{"compound": "Mg2CoBr6", "space_group": "P-31m", "system": "two-dimensional (2D) nanosheet, number of layers: 1", "method": "r2SCAN+rVV10", "electron affinity (EA) [eV]": 5.3}
{"compound": "Pt3Cu2", "space_group": "P-3m1", "system": "(10-10) face, film 9.4 angstroms in thickness", "method": "BEEF-vdW", "remark": "doubtful: it includes the strain energy of another functional's geometry", "surface energy per unit area [J/m^2]": 1.8}
{"compound": "Zr6N5", "space_group": "C2/m", "system": "O atom occupying a N lattice site (ON) (site 1 of 3), 1 in every 15 substituted", "method": "DFT-r2SCAN", "DOS within ~0.4 eV of EF [states/eV per atom]": 0.370}
{"compound": "ZnIn4P4S", "space_group": "R3m", "system": "(11-20) face, film 6.2 angstroms in thickness", "method": "DFT-PBEsol", "ionization energy [eV]": 5.3}
{"compound": "ordered Cd0.25Zn0.75Se", "space_group": "Pmm2", "system": "Li atom occupying a Zn lattice site (LiZn) (site 2 of 2), 1 in every 12 substituted", "method": "mBEEF", "remark": "doubtful: it includes the strain energy of another functional's geometry", "energy of substitution [eV]": 0.1}
{"compound": "AgP2VS6", "space_group": "P2/c", "system": "two-dimensional (2D) nanosheet, number of layers: 1", "method": "HSE06+D3(BJ)", "remark": "not the ground state", "electron affinity (EA) [eV]": 5.1}
{"compound": "MgSn2HgTe4", "space_group": "P2/m", "system": "neutral Sn vacancy (site 2 of 2), 32-atom cell", "method": "DFT-HSE06", "DOS within ~0.4 eV of EF [states/eV per atom]": 0.205}
{"compound": "Na3Mn2SbO6", "space_group": "C2/m", "system": "neutral vacancy on the Mn sublattice (VMn), 48-atom supercell, referenced to the pure elements", "method": "vdW-DF2", "remark": "doubtful: it includes the strain energy of another functional's geometry", "E_f [eV]": 0.5}
{"compound": "MgMnF4", "space_group": "C2/c", "method": "DFT-PBEsol", "net spin moment [Bohr magnetons per atom]": 0.8}
{"compound": "Pb5Sn2Se7", "space_group": "Immm", "system": "neutral Sn on the Se site (SnSe) (site 4 of 4), 28-atom supercell, referenced to the pure elements", "method": "r2SCAN+rVV10", "remark": "doubtful: it includes the strain energy of another functional's geometry", "E_f [eV]": 2.8}
{"compound": "CaCdFe2Ge4O12", "space_group": "C2", "method": "DFT-r2SCAN", "volume per atom [Å3/atom]": 12}
{"compound": "FrLiWO4", "space_group": "I-4", "system": "neutral vacancy on the Fr sublattice (VFr), periodic cell with 28 atoms", "method": "DFT-r2SCAN", "total spin magnetic moment of the cell [Bohr magnetons]": 1, "largest local spin magnetic moment μ_spin [Bohr magnetons]": 0.081}